Calculated properties

* hydroxylated wurtzite ZnO(0001), with 5.6 bridging OH per nm², surface Zn atom (bonded to 3 O, and to N of the adsorbate; 1.1 Å below the adsorbate-free surface's top heavy atom) beside the adsorbed product of the step OH* + aniline → NHPh* + H2O, coverage 0.92 per nm²: r²SCAN on r²SCAN+rVV10 geometries (remark: the slab has an unscreened polarization field; the product may have lower forms) Zn Bader charge (ground state) 1.26 e, net Bader charge of the core-ionized zinc atom, core-hole charge included 1.84 e
* amorphous InGaZnO4 with 6.9 OH per nm², surface Zn atom (bonded to 3 O, and to Cl of the adsorbate; 3.4 Å below the adsorbate-free surface's top heavy atom) beside intact adsorbed BCl3, coverage 0.86 per nm²: r²SCAN on r²SCAN+rVV10 geometries (remark: one small patch, and a learned potential made the glass; the surface is metastable, as it has a lower form; a bond of the surface opens) Zn Bader charge (ground state) 1.27 e, net Bader charge of the core-ionized zinc atom, core-hole charge included 1.85 e
* NH2/NH-terminated β-Si3N4(0001) with 6.0 NH2 nm⁻² and 6.0 NH nm⁻², Zn atom (bonded to 2 C, and to N of the surface) of intact adsorbed ZnEt2, at a coverage of 0.67/nm²: r²SCAN on r²SCAN+rVV10 geometries Zn Bader charge (ground state) 0.82 e, net Bader charge of the core-ionized zinc atom, core-hole charge included 1.37 e, increase in the adsorbate's Bader electron population with the core hole (an overestimate of the charge transfer) 0.13
* interstitial Zn in amorphous Si4O5N2, charge state q = 0, lowest-energy site per supercell, averaged over supercells: r²SCAN (remark: a learned potential made the glass) QTAIM charge of Zn 0.43 e, net spin magnetization 0 Bohr magnetons